Computed values

When the reaction O-H* + HfCl4 → O-HfCl3* + HCl at a full inhibitor layer of trimethoxy(phenyl)silane (bound by SiPh(OMe)3 + H* → SiC8H11O2* + CH4O; 2.1 per nm²) on amorphous SiO2 with 4.1 OH per nm² (1.45 nm² cell, gas at 10 Pa) is calculated with transition-state theory on r²SCAN+rVV10 (remark: not checked against measurements; one patch of a glass that a learned potential made; the slab has a lower form; with estimated vibrations), the Arrhenius E$_{a}$ of the reaction from the adsorbed state at 250 °C is 0.69 eV, the log10 of the prefactor of the reaction from the adsorbed state in s⁻¹ at 250 °C is 13.1, the common logarithm of the forward reaction rate coefficient (per second, from the adsorbed state) at 250 °C is 6.4, the log10 of the backward rate constant (s⁻¹) at 250 °C is 10.4, the Arrhenius activation energy for product desorption into the gas phase at 250 °C is 0.29 eV and the log10(A$_{des}$ / s⁻¹) for the gaseous product at 250 °C is 15.6.
When the reaction Mo(NtBu)2(NMe2)2 → Mo(NtBu)2(NMe2)* + NMe2* (Mo(NtBu)2(NMe2)2 = bis(tert-butylimido)bis(dimethylamido)molybdenum) at a full inhibitor layer of butanethiol (bound by BuSH → C4H9S* + ½ H2; 5.9 per nm²) on Mo(110) (clean surface) (1.54 nm² cell, gas at 10 Pa) is calculated with transition-state theory on optB88-vdW//r²SCAN+rVV10 (remark: not checked against measurements; a surface atom is drawn up, over an unknown barrier; from a constrained structure, not a true saddle; its electronic state is in doubt; the top may be a constrained point on the way into the layer; with estimated vibrations), the Arrhenius E$_{a}$ of the reaction from the adsorbed state at 250 °C is 7.64 eV, the common logarithm of the forward reaction rate coefficient (per second, from the adsorbed state) at 250 °C is -64.1 and the log10 of the reaction probability at 250 °C is -76.2.
When the reaction O-H* + Ru(EtCp)2 → O-Ru(EtCp)* + EtCpH (Ru(EtCp)2 = bis(ethylcyclopentadienyl)ruthenium) at a full inhibitor layer of butanethiol (bound by BuSH + OH* → C4H9S* + H2O; 3.3 per nm²) on amorphous HfO$_{2}$ film surface with an areal OH density of 6.7/nm² (1.19 nm² cell, gas at 10 Pa) is calculated with transition-state theory on ωB97M-V//r²SCAN+rVV10 (remark: not checked against measurements; from a constrained structure, not a true saddle; one patch of a glass that a learned potential made; with estimated vibrations), the Arrhenius E$_{a}$ of the reaction from the adsorbed state at 250 °C is 1.72 eV, the common logarithm of the forward reaction rate coefficient (per second, from the adsorbed state) at 250 °C is -4.1, the log10 of the backward rate constant (s⁻¹) at 250 °C is 10.1 and the log10 of the reaction probability at 250 °C is -14.2.
When the reaction Si-H* + SiCl4 → Si-Cl* + SiHCl3 on Si(110) surface with each topmost Si atom capped by one hydrogen atom (1.25 nm² cell, gas at 10 Pa) is calculated with transition-state theory on HSE06-D3(BJ)//r²SCAN+rVV10 (remark: r2SCAN+rVV10 missed its lab check on sticking probabilities), the Arrhenius E$_{a}$ of the reaction from the adsorbed state at 250 °C is 1.88 eV, the common logarithm of the forward reaction rate coefficient (per second, from the adsorbed state) at 250 °C is -6.2, the log10 of the backward rate constant (s⁻¹) at 250 °C is -7.6 and the log10 of the reaction probability at 250 °C is -18.9.
When the reaction HfCl4 → HfCl3* + Cl* at a full inhibitor layer of trichloro(propyl)silane (bound by Si(nPr)Cl3 → SiC3H7* + 3 Cl*; 1.3 per nm²), less one molecule per cell, on W(110) (clean surface) (1.48 nm² cell, gas at 10 Pa) is calculated with transition-state theory on r²SCAN+rVV10 (remark: not checked against measurements; with estimated vibrations), the Arrhenius E$_{a}$ of the reaction from the adsorbed state at 250 °C is 0.33 eV, the log10 of the prefactor of the reaction from the adsorbed state in s⁻¹ at 250 °C is 13.1, the common logarithm of the forward reaction rate coefficient (per second, from the adsorbed state) at 250 °C is 9.9, the log10 of the backward rate constant (s⁻¹) at 250 °C is 9.7 and the log10 of the one-way (forward) rate per site in s⁻¹ at 250 °C, with no reverse reaction is 4.1.
We ran transition-state theory on rev-vdW-DF2//r²SCAN+rVV10 on the reaction OH* + Hacac → acac* + H2O (Hacac = acetylacetone (enol)) on amorphous WO3 with 4.1 OH per nm² (a model of tungsten's native oxide) (1.46 nm² cell, gas at 10 Pa) (remark: this method missed its lab check on sticking probabilities; one patch of a glass that a learned potential made; with estimated vibrations) and found that its Arrhenius E$_{a}$ of the reaction from the adsorbed state at 250 °C is 1.28 eV, its common logarithm of the forward reaction rate coefficient (per second, from the adsorbed state) at 250 °C is 0.7 and its log10 of the reaction probability at 250 °C is -10.5.
When the reaction HfCp(NMe2)3 → C11H22HfN3* + H* (by C-H scission; HfCp(NMe2)3 = (cyclopentadienyl)tris(dimethylamido)hafnium) at a full inhibitor layer of pyridine (bound by pyridine → pyridine*; 2.5 per nm²), less one molecule per cell, on bare Ru(0001) (1.57 nm² cell, gas at 10 Pa) is calculated with transition-state theory on rev-vdW-DF2//r²SCAN+rVV10 (remark: not checked against measurements; with estimated vibrations), the Arrhenius E$_{a}$ of the reaction from the adsorbed state at 250 °C is 0.63 eV, the common logarithm of the forward reaction rate coefficient (per second, from the adsorbed state) at 250 °C is 7.1, the log10 of the backward rate constant (s⁻¹) at 250 °C is 5.5 and the log10 of the reaction probability at 250 °C is -0.2.
When the reaction OH* + aniline → NHPh* + H2O on amorphous TiO$_{2}$ film surface with an areal OH density of 4.1/nm² (1.46 nm² cell, gas at 10 Pa) is calculated with transition-state theory on optB88-vdW//r²SCAN+rVV10 (remark: r2SCAN+rVV10 missed its lab check on sticking probabilities; one patch of a glass that a learned potential made), the Arrhenius E$_{a}$ of the reaction from the adsorbed state at 250 °C is 0.98 eV, the common logarithm of the forward reaction rate coefficient (per second, from the adsorbed state) at 250 °C is 3.1, the log10 of the backward rate constant (s⁻¹) at 250 °C is 7.5 and the log10 of the reaction probability at 250 °C is -3.0.